{"formula": "Pb₄SSe₃", "sg": "#2", "case": "substitutional Sb impurity at the S site (Sb_{S}), 1 in every 4 substituted", "xc": "DFT (r2SCAN)", "lattice parameter a [Å]": 4.341, "unit-cell edge length b [Å]": 7.531, "cell length c [Å]": 7.535, "average distance from the impurity site to the 6 nearest atoms [Å]": 3.104, "relative change in mean atomic volume [%]": 1.040}
{"formula": "titanium vanadium silicide Ti₂VSi₂", "sg": "#127", "case": "substitutional As impurity at the Si site (As_{Si}), 1 in every 12 substituted", "xc": "DFT (PBEsol)", "ΔE_sub [eV]": -0.14}
{"formula": "strontium cobalt copper phosphide Sr₂CoCuP₂", "sg": "#187", "case": "neutral vacancy on the P sublattice (V_{P}) (next to 3 Cu), 24 atoms per supercell", "xc": "hybrid DFT (HSE06)", "remark": "doubtful: the run may have ended in a false, metastable or unconverged electronic or spin state", "density of states within about 0.4 eV of the Fermi energy [states/eV per atom]": 0.299, "spin polarization around the Fermi energy [%]": -42.81, "total magnetic moment per cell [μB]": 7.149, "largest atomic spin magnetic moment [μB]": 1.856}
{"formula": "indium telluride In₂Te", "sg": "#164", "case": "(0001) slab, 16.6-Å-thick slab", "xc": "r2SCAN+SOC", "electron work function [eV]": 3.69}
{"formula": "Zr₃SSe₃Te₂", "sg": "#156", "case": "substitutional As impurity at the Te site (As_{Te}) (site 1 of 2), 1 in every 8 substituted", "xc": "rVV10", "ΔE_sub [eV]": 0.94}
{"formula": "Sc2Zn3Al", "sg": "P63/mmc", "case": "(10-10) surface, 4.5 Å film", "xc": "rev-vdW-DF2", "electron work function [eV]": 3.75}
{"formula": "BiSrO₂Br", "sg": "#11", "case": "(010) slab, 10.6-Å-thick slab", "xc": "hybrid DFT (HSE06)", "calculated band gap [eV]": 4.19}
{"formula": "MoWS₃Te", "sg": "#6", "case": "2D sheet, 1 ML", "xc": "evGW0@r2SCAN", "calculated band gap [eV]": 2.49}
{"formula": "Co2PtNi3", "sg": "Amm2", "case": "(010) surface, 6.4 Å film", "xc": "hybrid DFT (HSE06)", "calculated band gap [eV]": 0.00}
{"formula": "intermetallic Fe₂Ni₇", "sg": "#162", "case": "neutral antisite Ni on the Fe sublattice (Ni_{Fe}), Ni-rich environment, 27 atoms per supercell", "xc": "DFT (r2SCAN)", "defect formation energy [eV]": -0.26}
{"formula": "CuGePSe", "sg": "R3m", "case": "As substituting for Se, 1 in 13", "xc": "hybrid DFT (HSE06)", "remark": "doubtful: it includes the strain energy of another functional's geometry", "ΔE_sub [eV]": 1.37}
{"formula": "barium zirconium nitride BaZrN₂", "sg": "#122", "xc": "DFT (r2SCAN)", "lattice parameter a [Å]": 6.006, "cell length c [Å]": 8.622}
{"formula": "cesium sodium mercury telluride CsNaHgTe₂", "sg": "#119", "xc": "SevenNet-l3i5 (machine-learned potential)", "softest optical mode frequency at q = 0 (negative if unstable) [cm-1]": 32.09}
{"formula": "tantalum manganese germanide Ta₂Mn₃Ge", "sg": "#166", "case": "neutral vacancy on the Ge sublattice (V_{Ge}), 24 atoms per supercell", "xc": "r2SCAN+rVV10", "density of states within about 0.4 eV of the Fermi energy [states/eV per atom]": 0.819, "spin polarization around the Fermi energy [%]": -0.71, "total magnetic moment per cell [μB]": 20.03, "largest atomic spin magnetic moment [μB]": 2.426}
{"formula": "Zr₂SeTe₃", "sg": "#164", "case": "2D sheet, 2 monolayers", "xc": "HISS", "remark": "doubtful", "electron affinity [eV]": 5.07}
{"formula": "intermetallic Au₈Cu₆InGa", "sg": "#65", "xc": "DFT (PBEsol)", "formation enthalpy [eV atom⁻¹]": -0.09}